Ga1 Rh1 Ti1 V1(110) slab (space group F-43m), 10.8 Å slab / DFT-PBEsol / work function 4.52 eV
Bi2 Eu3 F4 S4 (space group I4/mmm), atomically thin sheet, number of layers: 1 / HSE06+D3(BJ) / work function 3.29 eV
Ag3 Au3 Ga1 (space group P6_3/m), Ge substitutional on Ga, 1 out of 4 / DFT-r2SCAN (remark: doubtful) / substitution energy 0.64 eV
Al1 Ga1 Mg1 Se2 Te2 (space group C2) / DFT-PBEsol / energy of formation -0.66 eV/atom
Mo8 Nb2 W1 (space group C2/m) / r²SCAN+rVV10 / volume 15.9 Å³/atom
Fe3CoPtNi (space group P4mm), (110) surface, 5.6 Å film / DFT-PBEsol / net moment 1.92 μB/atom
Al3 Pt1 Ta1 Ti1 (space group Amm2), Au substitutional on Pt, 1 out of 6 / DFT-HSE06 / substitution energy 1.14 eV
Sr3PtGa3Ge2 (space group P-62m), (10-10) surface, 18.6 Å film / HSE12s (remark: doubtful: it includes the strain energy of another functional's geometry) / surface energy 0.79 J/m2
ordered Hf0.4Zr0.6N (space group I4/mmm), neutral Hf vacancy, pure-element reservoirs, 50-atom supercell / r²SCAN+SOC (remark: doubtful: it includes the strain energy of another functional's geometry) / defect formation energy 1.54 eV
lime (CaO), Re substitutional on Ca, 1 out of 16 / DFT-r2SCAN / lattice constant a 4.750 Å / change in volume per atom -2.756 %
Cr1 Mn4 Se8 (space group R-3m) / DFT-PBEsol / density of states within about 0.4 eV of the Fermi level 0.564 states/eV per atom / spin polarisation near the Fermi level -17.71 % / largest spin moment on one atom 3.889 μB
Br6 Cr1 Mg1 Rb1 (space group P312) / DFT-r2SCAN / net moment 0.33 μB/atom